1. Ca2MnO4 in I4/mmm: DFT-LDA (remark: not the ground state) density of states N(E) averaged over approximately E_F ± 0.2 eV 0.261 states/eV per atom, spin polarization around the Fermi energy 91.19 %, maximum local spin moment 2.488 μ_B; vs measured: ordered moment 2 μB (tetragonal, for Mn, 4.2 K)
2. Ta3VN5 in Cm: DFT-LDA density of states N(E) averaged over approximately E_F ± 0.2 eV 0.291 states/eV per atom
3. Cr6IrRh in Pm-3, +2% equibiaxial strain in (001), other strain components zero: GGA-PBEsol density of states N(E) averaged over approximately E_F ± 0.2 eV 1.607 states/eV per atom, total energy per atom referenced to zero strain 18.97 meV per atom, direction-averaged in-plane stress σ_ip (positive for tension) 12.14 GPa
4. MgSc2HfO in P4/mmm: r²SCAN density of states N(E) averaged over approximately E_F ± 0.2 eV 0.615 states/eV per atom